Computed values

Crystal & Space group & System & lab value & Theory & Result \\
\hline
OsAlB & Cmcm & - & - & DFT-r2SCAN & V/N 11.2 Å3/atom \\
Li3Mg3Al2Si & P-62m & - & - & DFT-r2SCAN & V/N 18.0 Å3/atom \\
Na3VO4 & Pmn21 & - & - & r2SCAN, for one domain at 0 K & magnitude of the longitudinal piezoelectric coefficient d33 along c 22.0 pC/N \\
anti-Th3P4-type Pr4As3 & - & - & - & PBEsol, at 300 K with vibrations & atomic volume at room temperature with phonon contributions (PBEsol) 26.19 Å3/atom \\
PaRu & Cmcm & - & - & PBEsol, quasi-harmonic to first order & average linear thermal expansion coefficient from 300 to 1000 K calculated with PBEsol 8.2 ppm/°C; PBEsol coefficient of linear thermal expansion (CLTE) at room temperature, averaged over the three axes 8.0 ppm/°C; PBEsol Grüneisen parameter γ at room temperature 1.82 \\
Tl2Cu2Hf3Se8 & C2/m & - & - & Boltzmann equation in r2SCAN+rVV10 & BTE-calculated mean phonon thermal conductivity κph at room temperature using the r²SCAN functional 1.18 W/mK \\
TaRuRh2 & No. 123 & - & - & DFT-r2SCAN & ΔEf -0.50 eV per atom \\
LiTiNS & No. 129 & no spin & - & DFT-r2SCAN & ΔEf -1.55 eV per atom \\
LiLaAsH & No. 187 & - & - & DFT-r2SCAN & net spin moment 0.00 μB per atom \\
CaZn(SeCN)4 & I-4 & - & - & DFT-r2SCAN & V/N 22.7 Å3/atom \\
K2Te & Fm-3m & - & density 2.5 g/cm³, cohesive energy 2.52 eV per atom (heats of formation) & r2SCAN+rVV10 & density 2.55 g cm⁻³; decomposition energy ΔEd (compound minus competing phases) -159 meV atom⁻¹; cohesion energy 2.65 eV per atom \\
LaSiI & No. 166 & - & - & r2SCAN+rVV10 & net spin moment 0.00 μB per atom \\
Sc2Zr2OsPt3 & Pn-3m & - & - & DFT-r2SCAN & width of the photon-energy range with indefinite permittivity 0.00 eV; CIELAB chroma C*ab 7; lightness L* 73; CIELAB red–green component 1; b* value 7; minimum principal-axis plasma energy ħω_p,min 5.18 eV \\
Zn2AlSiP4 & No. 121 & - & - & DFT-r2SCAN & ΔEf -0.38 eV per atom \\
NaScSe2 & No. 166 & - & - & r2SCAN+rVV10 & static relative permittivity 14.8 \\
Mn2SeS & No. 166 & - & - & DFT-HSE06 & calculated band-gap energy 2.48 eV \\
SrCu2 & No. 141 & - & - & anisotropic Eliashberg theory in PBEsol & superconducting transition temperature from anisotropic Eliashberg theory 0.0 K \\
Li4ZnAl3 & No. 160 & - & - & DFT-r2SCAN & density 2.37 g cm⁻³; decomposition energy ΔEd (compound minus competing phases) -15 meV atom⁻¹; cohesion energy 2.55 eV per atom; electronic density of states at the Fermi level N(EF) 0.18 per eV per atom \\
LaPdP & No. 194 & - & - & DFT-PBEsol & electron-phonon resistivity at 300 K 54.7 uOhm cm \\
TlTa2Se4 & No. 164 & - & - & DFT-r2SCAN & ΔEf -0.85 eV per atom \\
Ge(NH2)2 & No. 60 & - & - & r2SCAN+rVV10 & V/N 9.4 Å3/atom \\
Ta3B4 & No. 71 & - & - & DFT-r2SCAN & r.m.s. velocity on the Fermi surface 7.71 10⁵ m/s \\
L12 LiAl3 & - & - & - & r2SCAN with the coupling to phonons & electronic specific heat coefficient γ calculated with r2SCAN 3.87 mJ/(mol K²) \\
lithium metagallate & No. 122 & - & - & DFT-r2SCAN & electron effective mass for density of states calculations 0.414 m_0; electron effective mass in the lightest direction 0.394 m_0; heaviest principal electron mass 0.435 m_0; interband spacing to the next-higher band at the electron band edge 3.10 eV; hole DOS mass 6.629 m_0; mh* along the lightest direction 2.051 m_0 \\